Sr₂RuH₆ (No. 225), +3% (001) biaxial strain, out-of-plane dimension fixed by DD-r2SCANH → calculated E_g 4.62 eV
MnIrCu₂ (No. 139) by r2SCAN → cell volume per atom 12.9 Å³ per atom
TiMn₂Ga (No. 225) by PBEsol+DMFT → largest paramagnetic-state d-shell local moment at long times 2.021 μB, maximum instantaneous local moment of a d shell 2.734 μB
Rh₂Ni (No. 71) by LDA (remark: doubtful: it includes the strain energy of another functional's geometry) → E_f 0.05 eV atom⁻¹